Calculated properties

2H-molybdenum(IV) selenide, molybdenum vacancy defect (VMo) by r2SCAN+rVV10 with HSE06 band edges -> zero-phonon line energy E$_{ZPL}$ for capture of an electron by the defect with charge 0 0.94 eV, relaxation energy E$_{rel}$ (electron capture, initial charge 0) 0.13 eV, mean phonon energy ħω for electron capture at q = 0 18 meV, lower-bound estimate of the Huang–Rhys parameter S for electron trapping in charge state 0 7.4, classical nonradiative multiphonon (NMP) barrier for electron capture in charge state 0 1.24 eV, peak emission energy E$_{em}$ for electron capture at charge 0 (if radiative) 0.81 eV
GeSeS (space group P2$_{1}$/c) by HSE06 hybrid DFT -> calculated 1L band gap 3.24 eV
2H-tungsten(IV) selenide (space group P6$_{3}$/mmc), selenium–tungsten divacancy (VSe–VW) by HSE06 hybrid DFT (remark: the host may rearrange around v_Se–v_W(-2); another spin is within 0.1 eV) -> total magnetic moment in charge state -2 2 μ_B
MgSrGe (space group Pnma), interstitial magnesium ($\mathrm{Mg_{i}}$) by DD-RSH-CAM (remark: further charges may be stable) -> transition level ε(2+/+) measured from the VBM 0.28 eV, transition level ε(2+/+) measured down from the CBM 0.02 eV, transition level ε(+/0) measured from the VBM 0.30 eV, transition level ε(+/0) measured down from the CBM 0.00 eV
YWN3 (space group P21/m), interstitial N by r2SCAN with HSE06 band edges (remark: further charges may be stable) -> transition level ε(-/3-) measured from the VBM 2.13 eV, transition level ε(-/3-) measured down from the CBM 0.26 eV
CaGeO3 wollastonite (space group P-1), (001) surface, ending in O over Ca and GeO by r2SCAN meta-GGA -> filled surface-state position with respect to the VB maximum 0.34 eV, mean in-plane tensile surface stress 0.1 N/m
InCdPS (space group R3m), phosphorus vacancy defect (VP), in the growth that favours it most by r2SCAN+rVV10 with HSE06 band edges (remark: further charges may be stable) -> formation energy with the Fermi level at midgap 1.94 eV
Ba$_{2}$Si (dibarium silicide) (space group Pnma), yttrium-on-barium substitution (YBa), site 4c at 0.15 0.25 0.58, in the growth that favours it most by r2SCAN with HSE06 band edges (remark: further charges may be stable) -> formation energy with the Fermi level at midgap -0.01 eV
Gd$_{4}$GeO$_{8}$ (space group Pnma), (010) facet, a half layer of O termination above a half layer of Gd, a half layer of Gd, a half layer of O and O, from the bulk band edges by HSE06 hybrid DFT -> ionization potential (IP) 5.55 eV
Nb$_{3}$Se$_{2}$ (space group I4/mmm) by r2SCAN+rVV10 -> lattice strain on going from bulk to free-standing monolayer 0.0 %, d$_{interlayer}$ (bulk) 8.46 Å, shortest interlayer contact 3.77 Å
Y$_{3}$LuO$_{6}$ (space group C2), nickel-on-lutetium substitution (NiLu), site 2a at 0 0 0 by r2SCAN with HSE06 band edges (remark: further charges may be stable) -> emission FWHM at 300 K for electron capture in charge state 0 0.59 eV
IrRhBr$_{6}$ (space group C2) by r2SCAN+rVV10 -> energy above the convex hull 0.0 meV per atom, cohesive energy (E$_{coh}$) 3.26 eV atom⁻¹, crystallographic density D$_{x}$ 6.18 g/cm^3, ΔE$_{f}$ with SOC -0.473 eV atom⁻¹